Simulation summary

CdFeMg₂O₄ (space group P4/mmm) (under 7.5 GPa pressure) was studied in SevenNet-l3i5 (machine-learned potential), where its volume per atom equals 11 Å^3/atom.